Computed values

crystal  symmetry  case  functional  remark  result
YScAs  P4/nmm  (101) surface, 14.4 Å film  HISS  -  calculated band gap 0.00 eV
monoclinic MnS6Te2  C2/m  nanosheet, 2 layers  BEEF-vdW  -  largest spin moment on one atom 2.832 μB
orthorhombic F5Rb2Sb(001) slab  Cmcm  10.2 Å film  hybrid DFT (HSE06)  -  calculated smallest direct gap 5.397 eV
rhombohedral CsRhSe2  R3m  Cu_i^{0} center, 28-atom cell  DFT (PBEsol)  doubtful: the moment doesn't fit the electron count, so bands are partly filled on this k-mesh  net spin moment of the cell 0.559 μB; largest spin moment on one atom 0.054 μB
triclinic As4Be4Ge3P2Sb2Si  P1  -  MACE-MPA-0 (machine-learned potential)  -  formation energy -0.12 eV per atom
tetragonal Hg4MgSTe4(100) slab  I-4m2  9.1 Å film  PBEsol+D3  -  ionization potential 5.19 eV
orthorhombic SiSe2  Ibam  Ru substituting for Si, 1 in 12  DFT (PBEsol)  doubtful: it includes the strain energy of another functional's geometry  substitution energy 2.37 eV
tetragonal Al5Fe4Ir(110) slab  P4/mmm  4.1 Å film  HISS  -  density of states within about 0.2 eV of the Fermi level 0.178 states/eV per atom; largest spin moment on one atom 3.177 μB
hexagonal MoN3Ta2(10-11) slab  P-62m  9.7 Å film  DFT (r2SCAN)  -  surface energy 2.07 J/m²
monoclinic GaIn5S3Se3  Cm  nanosheet, 1 layer  MACE-MPA-0+D3(BJ) (machine-learned potential)  -  formation energy -0.50 eV per atom
ThCr2Si2-type As2BaRu2(101) slab  -  3.9 Å film  DFT (r2SCAN)  -  ionization potential 4.31 eV
Pt2AgB  P21/m  -  DFT (r2SCAN)  -  density of states within about 0.2 eV of the Fermi level 0.235 states/eV per atom